First-principles data

rev-vdW-DF2 run on solid Cu2(C10H21N2)2 (C10H21N2 has SMILES CCC(C)N=C(C)[N-]C(C)CC), ordered model of a disordered molecular solid, C2/c symmetry, primitive-cell Z = 2 (remark: this method missed its lab check on differences between like compounds; melting and decomposition are ignored; this method overstates metal-organics' vapor pressures, on average over tenfold; the crystal's structure is less sure, from a coarse mesh; a very soft mode may overstate the entropy and pressure; this functional's sublimation energies depend on the pseudopotentials) finished: common logarithm of the equilibrium vapor pressure in Pa at 25 °C = -5.8, common logarithm of the equilibrium vapor pressure in Pa at 125 °C = 0.2, common logarithm of the equilibrium vapor pressure in Pa at 175 °C = 2.1, common logarithm of the equilibrium vapor pressure in Pa at 225 °C = 3.7, T_subl at p_sat = 1 Torr = 448 K
r²SCAN-D4//rev-vdW-DF2 run on solid Rh2(C11H19N2)4 (C11H19N2 has SMILES CC(C)(C)c1cc(C(C)(C)C)[n-]n1), molecular crystal, space group C2/c, 2 formula units per primitive cell (remark: the same calculation in rev-vdW-DF2 missed its lab check on differences between like compounds; melting and decomposition are ignored; this method overstates metal-organics' vapor pressures, on average over tenfold) finished: common logarithm of the equilibrium vapor pressure in Pa at 25 °C = -8.4, common logarithm of the equilibrium vapor pressure in Pa at 250 °C = 3.1, common logarithm of the equilibrium vapor pressure in Pa at 300 °C = 4.4, common logarithm of the equilibrium vapor pressure in Pa at 350 °C = 5.5, T_subl at p_sat = 1 Torr = 492 K
PBE0-D4//rev-vdW-DF2 run on solid WSF4, chain structure, space group Pca21, 8 formula units per primitive cell (remark: the same calculation in rev-vdW-DF2 missed its lab check on differences between like compounds; melting and decomposition are ignored) finished: common logarithm of the equilibrium vapor pressure in Pa at -50 °C = -2.8, common logarithm of the equilibrium vapor pressure in Pa at 0 °C = 0.3, common logarithm of the equilibrium vapor pressure in Pa at 25 °C = 1.5, common logarithm of the equilibrium vapor pressure in Pa at 50 °C = 2.4, T_subl at p_sat = 1 Torr = 315 K
r²SCAN+rVV10//rev-vdW-DF2 run on solid Hf2(NMe2)8, molecular crystal, sp. gr. C2/c, Z(primitive) = 2 (remark: the same calculation in rev-vdW-DF2 missed its lab check on differences between like compounds; melting and decomposition are ignored; a very soft mode may overstate the entropy and pressure) finished: common logarithm of the equilibrium vapor pressure in Pa at -50 °C = -5.7, common logarithm of the equilibrium vapor pressure in Pa at 0 °C = -0.9, common logarithm of the equilibrium vapor pressure in Pa at 25 °C = 0.9, common logarithm of the equilibrium vapor pressure in Pa at 50 °C = 2.4, T_subl at p_sat = 1 Torr = 319 K
rev-vdW-DF2 run on solid Ti(C8H11)Br3 (C8H11 has SMILES Cc1cc[c-](C)c1C), molecular crystal, sp. gr. P1̄, Z(primitive) = 2 (remark: this method missed its lab check on differences between like compounds; melting and decomposition are ignored; this method overstates metal-organics' vapor pressures, on average over tenfold; this functional's sublimation energies depend on the pseudopotentials) finished: common logarithm of the equilibrium vapor pressure in Pa at 25 °C = -2.3, common logarithm of the equilibrium vapor pressure in Pa at 75 °C = 0.3, common logarithm of the equilibrium vapor pressure in Pa at 125 °C = 2.2, common logarithm of the equilibrium vapor pressure in Pa at 175 °C = 3.7, T_subl at p_sat = 1 Torr = 395 K
r²SCAN-D4//rev-vdW-DF2 run on solid Cu2(C6H10)2(C2O4) (C6H10 has SMILES CCC#CCC, C2O4 has SMILES O=C([O-])C(=O)[O-]), molecular crystal, sp. gr. P21/c, Z(primitive) = 2 (remark: the same calculation in rev-vdW-DF2 missed its lab check on differences between like compounds; melting and decomposition are ignored; this method overstates metal-organics' vapor pressures, on average over tenfold) finished: common logarithm of the equilibrium vapor pressure in Pa at 25 °C = -9.0, common logarithm of the equilibrium vapor pressure in Pa at 150 °C = -0.2, common logarithm of the equilibrium vapor pressure in Pa at 200 °C = 2.0, common logarithm of the equilibrium vapor pressure in Pa at 250 °C = 3.7, T_subl at p_sat = 1 Torr = 477 K
PBE0-D4//rev-vdW-DF2 run on solid Sn(PMe3)2Cl4, molecular crystal, sp. gr. P21/c, Z(primitive) = 2 (remark: the same calculation in rev-vdW-DF2 missed its lab check on differences between like compounds; melting and decomposition are ignored; this method overstates metal-organics' vapor pressures, on average over tenfold; a very soft mode may overstate the entropy and pressure) finished: common logarithm of the equilibrium vapor pressure in Pa at 25 °C = -7.0, common logarithm of the equilibrium vapor pressure in Pa at 200 °C = 2.0, common logarithm of the equilibrium vapor pressure in Pa at 250 °C = 3.4, common logarithm of the equilibrium vapor pressure in Pa at 300 °C = 4.6, T_subl at p_sat = 1 Torr = 478 K
r²SCAN+rVV10//rev-vdW-DF2 run on HgCl₂ crystal, molecular crystal, SG Pnma, 4 f.u./primitive cell (remark: the same calculation in rev-vdW-DF2 missed its lab check on differences between like compounds; melting and decomposition are ignored) finished: common logarithm of the equilibrium vapor pressure in Pa at 25 °C = -2.8, common logarithm of the equilibrium vapor pressure in Pa at 50 °C = -1.6, common logarithm of the equilibrium vapor pressure in Pa at 100 °C = 0.3, common logarithm of the equilibrium vapor pressure in Pa at 150 °C = 1.8, T_subl at p_sat = 1 Torr = 437 K
r²SCAN+rVV10//rev-vdW-DF2 run on solid Sn2(OiPr)2Cl2, molecular crystal, space group P21/c, 2 formula units per primitive cell (remark: the same calculation in rev-vdW-DF2 missed its lab check on differences between like compounds; melting and decomposition are ignored; the molecule's bonding changes as it leaves the crystal) finished: common logarithm of the equilibrium vapor pressure in Pa at 25 °C = -5.8, common logarithm of the equilibrium vapor pressure in Pa at 125 °C = 0.2, common logarithm of the equilibrium vapor pressure in Pa at 175 °C = 2.2, common logarithm of the equilibrium vapor pressure in Pa at 225 °C = 3.8, T_subl at p_sat = 1 Torr = 447 K
PBE0-D4//rev-vdW-DF2 run on Hf(BH₄)₄ crystal, 1-formula-unit primitive cell of a hypothetical P4̄3m molecular crystal, packed as in the analogous Zr compound (remark: the same calculation in rev-vdW-DF2 missed its lab check on differences between like compounds; melting and decomposition are ignored; the crystal has an imaginary mode) finished: common logarithm of the equilibrium vapor pressure in Pa at -25 °C = 3.3, common logarithm of the equilibrium vapor pressure in Pa at 25 °C = 5.0, common logarithm of the equilibrium vapor pressure in Pa at 75 °C = 6.1, T_subl at p_sat = 1 Torr = 222 K
r²SCAN-D4//rev-vdW-DF2 run on solid Hf(C11H19O2)4 (C11H19O2 has SMILES CC(C)C(=O)C=C([O-])CC(C)(C)C), molecular crystal, space group C2/c, 2 formula units per primitive cell (remark: the same calculation in rev-vdW-DF2 missed its lab check on differences between like compounds; melting and decomposition are ignored; this method overstates metal-organics' vapor pressures, on average over tenfold; a very soft mode may overstate the entropy and pressure) finished: common logarithm of the equilibrium vapor pressure in Pa at 25 °C = -7.1, common logarithm of the equilibrium vapor pressure in Pa at 200 °C = 3.6, common logarithm of the equilibrium vapor pressure in Pa at 250 °C = 5.4, common logarithm of the equilibrium vapor pressure in Pa at 300 °C = 6.8, T_subl at p_sat = 1 Torr = 437 K
r²SCAN+rVV10//rev-vdW-DF2 run on solid Al(C7H13N2)(Me)2 (C7H13N2 has SMILES CN=C(C)C=C(C)[N-]C), molecular crystal, space group Pmmn, 2 formula units per primitive cell (remark: the same calculation in rev-vdW-DF2 missed its lab check on differences between like compounds; melting and decomposition are ignored) finished: common logarithm of the equilibrium vapor pressure in Pa at 25 °C = -1.9, common logarithm of the equilibrium vapor pressure in Pa at 50 °C = -0.5, common logarithm of the equilibrium vapor pressure in Pa at 100 °C = 1.7, common logarithm of the equilibrium vapor pressure in Pa at 150 °C = 3.3, T_subl at p_sat = 1 Torr = 386 K
r²SCAN+rVV10//rev-vdW-DF2 run on solid Os(C7H8)(C6H8) (C7H8 has SMILES Cc1ccccc1, C6H8 has SMILES C1=CCCC=C1), molecular crystal, space group P-1, 2 formula units per primitive cell, hypothetical packing copied from the Ru analogue (remark: the same calculation in rev-vdW-DF2 missed its lab check on differences between like compounds; melting and decomposition are ignored) finished: common logarithm of the equilibrium vapor pressure in Pa at 25 °C = -2.0, common logarithm of the equilibrium vapor pressure in Pa at 50 °C = -0.6, common logarithm of the equilibrium vapor pressure in Pa at 100 °C = 1.7, common logarithm of the equilibrium vapor pressure in Pa at 150 °C = 3.4, T_subl at p_sat = 1 Torr = 386 K
rev-vdW-DF2 run on solid Zn(tmeda)Cl2, molecular crystal, sp. gr. P21/c, Z(primitive) = 4 (remark: this method missed its lab check on differences between like compounds; melting and decomposition are ignored; this method overstates metal-organics' vapor pressures, on average over tenfold; this functional's sublimation energies depend on the pseudopotentials) finished: common logarithm of the equilibrium vapor pressure in Pa at 25 °C = -5.6, common logarithm of the equilibrium vapor pressure in Pa at 150 °C = 0.6, common logarithm of the equilibrium vapor pressure in Pa at 200 °C = 2.2, common logarithm of the equilibrium vapor pressure in Pa at 250 °C = 3.4, T_subl at p_sat = 1 Torr = 472 K
rev-vdW-DF2 run on solid Cu2(iPr-guan)2, molecules packed in space group C2221, Z(primitive) = 2 (remark: this method missed its lab check on differences between like compounds; melting and decomposition are ignored; this method overstates metal-organics' vapor pressures, on average over tenfold; this functional's sublimation energies depend on the pseudopotentials) finished: common logarithm of the equilibrium vapor pressure in Pa at 25 °C = -4.3, common logarithm of the equilibrium vapor pressure in Pa at 100 °C = 0.1, common logarithm of the equilibrium vapor pressure in Pa at 150 °C = 2.1, common logarithm of the equilibrium vapor pressure in Pa at 200 °C = 3.7, T_subl at p_sat = 1 Torr = 424 K
r²SCAN+rVV10//rev-vdW-DF2 run on solid Ru(C6H8)(C6H6) (C6H8 has SMILES C1=CCCC=C1), molecular crystal, space group P212121, 4 formula units per primitive cell (remark: the same calculation in rev-vdW-DF2 missed its lab check on differences between like compounds; melting and decomposition are ignored; a very soft mode may overstate the entropy and pressure) finished: common logarithm of the equilibrium vapor pressure in Pa at 25 °C = -1.9, common logarithm of the equilibrium vapor pressure in Pa at 50 °C = -0.5, common logarithm of the equilibrium vapor pressure in Pa at 100 °C = 1.7, common logarithm of the equilibrium vapor pressure in Pa at 150 °C = 3.3, T_subl at p_sat = 1 Torr = 386 K
rev-vdW-DF2 run on solid C8H20Sb2 (SMILES C[CH2][Sb]([CH2]C)[Sb]([CH2]C)[CH2]C), molecular crystal, sp. gr. P1̄, Z(primitive) = 2 (remark: this method missed its lab check on differences between like compounds; melting and decomposition are ignored; the crystal's bond lengths may be wrong, to judge by measurements; this functional's sublimation energies depend on the pseudopotentials) finished: common logarithm of the equilibrium vapor pressure in Pa at 25 °C = -2.1, common logarithm of the equilibrium vapor pressure in Pa at 50 °C = -0.6, common logarithm of the equilibrium vapor pressure in Pa at 100 °C = 1.8, common logarithm of the equilibrium vapor pressure in Pa at 150 °C = 3.5, T_subl at p_sat = 1 Torr = 383 K
r²SCAN-D4//rev-vdW-DF2 run on solid Zn4(dmae)4(Me)4, molecular crystal, sp. gr. P42/n, Z(primitive) = 2 (remark: the same calculation in rev-vdW-DF2 missed its lab check on differences between like compounds; melting and decomposition are ignored; this method overstates metal-organics' vapor pressures, on average over tenfold) finished: common logarithm of the equilibrium vapor pressure in Pa at 25 °C = -6.4, common logarithm of the equilibrium vapor pressure in Pa at 150 °C = 0.6, common logarithm of the equilibrium vapor pressure in Pa at 200 °C = 2.4, common logarithm of the equilibrium vapor pressure in Pa at 250 °C = 3.8, T_subl at p_sat = 1 Torr = 465 K